| crystal | theory | remark | result |
|---|---|---|---|
| Ge diffusion in the Σ9 symmetric tilt grain boundary of fcc Cu with (221) boundary plane and [1-10] tilt axis | r2SCAN | this method missed its lab check | [1-10] diffusion activation energy, migration plus any defect formation 1.00 eV; [11-4] diffusion activation energy, migration plus any defect formation 1.09 eV; activation energy in the easiest direction minus the bulk value -0.75 eV; Qgb − Qv + E_seg (minimum over directions, E_seg < 0 for segregation) -0.99 eV |
| H diffusion along the Σ3 (112)[1-10] symmetric tilt grain boundary in fcc Rh | r2SCAN | this method missed its lab check | [1-10] diffusion activation energy, migration plus any defect formation 0.09 eV; [11-1] diffusion activation energy, migration plus any defect formation 0.63 eV; activation energy in the easiest direction minus the bulk value -0.28 eV; Qgb − Qv + E_seg (minimum over directions, E_seg < 0 for segregation) -0.57 eV |
| Mo self-diffusion along the Σ7 (321)[-111] symmetric tilt grain boundary in bcc Mo | r2SCAN | this method missed its lab check | [-111] diffusion activation energy, migration plus any defect formation 2.26 eV; [1-45] diffusion activation energy, migration plus any defect formation 3.28 eV; activation energy in the easiest direction minus the bulk value -2.15 eV |
| O diffusion along the Σ3(112)[1-10] symmetric tilt GB in fcc Al | PBEsol | the same calculation in r2SCAN missed its lab check | [1-10] diffusion activation energy, migration plus any defect formation 0.39 eV; [11-1] diffusion activation energy, migration plus any defect formation 0.93 eV; activation energy in the easiest direction minus the bulk value -0.65 eV; Qgb − Qv + E_seg (minimum over directions, E_seg < 0 for segregation) -0.74 eV |